Compound  Space group  Method  Mean distance from the In site to its 6 nearest neighbours [Å]
InLaNa₂Se₄  P2/m, No. 10  GGA-PBEsol  2.822